We ran r2SCAN and r2SCAN+rVV10 on ZrSe2S (P2_1/m, #11) and found that its ion-clamped dielectric constant is 9.06, its ionic part of the relative permittivity is 3.95, its optical refractive index is 3.01, its optical birefringence is 0.903, its reflectance in the transparent region below the gap is 0.251 and its optical polarizability is 15.8 Å³ per formula unit.
We ran r2SCAN+rVV10 on AuLaCaTe3 (Cmcm, #63) (remark: without LO-TO splitting) and found that its highest phonon wavenumber at q = 0 (without LO–TO splitting) is 156 1/cm.
We ran r2SCAN+rVV10 and r2SCAN on santite (KB5O6(OH)4·2H2O) and found that its maximum thickness-shear electromechanical coupling coefficient k² is 1.5 %, its largest effective transverse piezoelectric coefficient of a clamped film is 0.11 C/m2 and its maximum energy harvesting figure of merit is 0.32 GPa.
When V2MnBaLi2O8 (P-3, #147) (at 600 K) is calculated with r2SCAN+U, the κ_lat is 1.8 W/(m K), the phonon thermal conductivity of the isotopically pure crystal is 1.8 W/(m K), the lattice thermal conductivity at a grain size of 100 nm is 1.6 W/(m K), the thermal diffusivity of the lattice is 0.59 mm²/s, the ρc_v is 3.04 MJ/(m³ K) and the specific-heat-weighted anharmonic phonon linewidth in percent of frequency is 5.6.